First-principles data

Crystal & Theory & Shortest film–substrate distance [angstrom] & Interface dipole barrier [eV] \\
\hline
Hf₂S (0001) (P6₃/mmc) grown on Y₂O₃ (110) (Ia3̄) & r2SCAN+rVV10 & 2.03 & 3.16 \\
Hf₃Ge₂ (100) (P4/mbm) grown on Ta₃I₇ (001) (Cmce) & r2SCAN+rVV10 & 2.93 & -1.34 \\